DFT results

Task: estimate the r²SCAN result for FePd4Cu5 (P4/mmm).
Answer: field gradient Vzz (Fe) 3.51 ×10²¹ V/m² and field gradient's asymmetry (Fe) 0.00